{"compound": "hexagonal titanium zinc nitride (Ti3ZnN)", "space_group": "P63/mmc, #194", "system": "substitutional O impurity at the N site, site fraction 1/6", "method": "SevenNet-l3i5 (machine-learned potential)", "substitution energy [eV]": -1.61}
{"compound": "orthorhombic strontium gallium silicide (Sr4GaSi3)", "space_group": "Pmm2, #25", "system": "substitutional Pb impurity at the Ga site, site fraction 1/4", "method": "vdW-DF3-opt1", "remark": "doubtful: it includes the strain energy of another functional's geometry", "substitution energy [eV]": 0.10}
{"compound": "tetragonal lanthanum iron zinc carbide (La2FeZnC)", "space_group": "P4/mmm, #123", "system": "substitutional In impurity at the Zn site, site fraction 1/6", "method": "PBEsol", "remark": "doubtful", "substitution energy [eV]": -0.31}
{"compound": "A15 Cr3Rh", "system": "substitutional Ni impurity at the Rh site, site fraction 1/8", "method": "HSE06", "remark": "doubtful: the cells may differ in a second way, such as a distortion that only some of them made, so their differences needn't come from the stated change", "substitution energy [eV]": -0.33}
{"compound": "rhombohedral tantalum gallium carbide (Ta5Ga2C3)", "space_group": "R-3m, #166", "system": "substitutional Li impurity at the Ga site, site fraction 1/8", "method": "PBEsol", "remark": "doubtful", "substitution energy [eV]": 1.40}
{"compound": "tetragonal strontium platinum gold silicide (Sr2Pt3AuSi4)", "space_group": "P-4m2, #115", "system": "substitutional Li impurity at the Au site, site fraction 1/4", "method": "N12", "substitution energy [eV]": 0.30}
{"compound": "monoclinic ordered AlP0.125As0.375Sb0.5", "space_group": "Pm, #6", "system": "substitutional In impurity at the Al site (site 7 of 8), site fraction 1/16", "method": "PBEsol", "substitution energy [eV]": 0.42}
{"compound": "hexagonal lanthanum zinc silicide (La4Zn3Si5)", "space_group": "P-6m2, #187", "system": "substitutional Hg impurity at the Zn site (site 2 of 2), site fraction 1/9", "method": "r2SCAN", "substitution energy [eV]": 0.37}
{"compound": "monoclinic CrF5 (chromium pentafluoride)", "space_group": "C2/c, #15", "system": "substitutional Cl impurity at the F site (site 2 of 3), site fraction 1/30", "method": "rVV10", "substitution energy [eV]": 1.81}
{"compound": "Ga7Te10", "space_group": "R32", "system": "Zr substituting for Ga (site 1 of 3), 1 in 14", "method": "PET-OMat-S (machine-learned potential)", "substitution energy [eV]": 0.46}
{"compound": "tetragonal Ta-Nb-Ru compound Ta2Nb2Ru", "space_group": "I4/mmm, #139", "system": "substitutional Hf impurity at the Ta site, site fraction 1/10", "method": "rev-vdW-DF2", "remark": "doubtful: it includes the strain energy of another functional's geometry", "substitution energy [eV]": -0.28}
{"compound": "rhombohedral barium magnesium zinc germanide (BaMg2Zn2Ge2)", "space_group": "R-3m, #166", "system": "substitutional Si impurity at the Ge site, site fraction 1/8", "method": "SOGGA", "remark": "doubtful: it includes the strain energy of another functional's geometry", "substitution energy [eV]": 0.31}